ZrSe3 (zirconium triselenide) (#63), at 2 GPa | r2SCAN+D3(BJ) | a-axis length 5.348 Å | b-axis lattice constant 18.60 Å | lattice parameter c 3.728 Å | crystal density 5.878 g/cm3 | average nearest-neighbor distance 2.538 Å | distance from zirconium to the closest atom in its first coordination shell 2.722 Å
UPd2Al3 intermetallic (#191) | DFT-PBEsol (remark: not the ground state; without LO-TO splitting) | highest optical phonon frequency at Γ 474 1/cm